First-principles data

1. O16Sr2Ti7 [R-3, #148]: r2SCAN meta-GGA highest polar LO phonon frequency 762 cm⁻¹
2. dolomite-type B2BaO6Sn: r2SCAN meta-GGA highest polar LO phonon frequency 1383 cm⁻¹
3. HfMnO6Sn [P42nm, #102]: r²SCAN+U and HSE06 highest polar LO phonon frequency 762 cm⁻¹
4. C4H4CuN4O6 [Pmna, #53]: r²SCAN+rVV10 and HSE06 highest polar LO phonon frequency 3215 cm⁻¹
5. CdZnGe2P4 [I-4]: r2SCAN meta-GGA highest polar LO phonon frequency 399 cm⁻¹
6. Lu3O12Y5 [P1, #1]: r2SCAN meta-GGA highest polar LO phonon frequency 622 cm⁻¹
7. Se4SiZn2 [I-42m, #121]: r2SCAN meta-GGA highest polar LO phonon frequency 440 cm⁻¹
8. BaO9TeW2 [P21, #4]: r2SCAN meta-GGA highest polar LO phonon frequency 954 cm⁻¹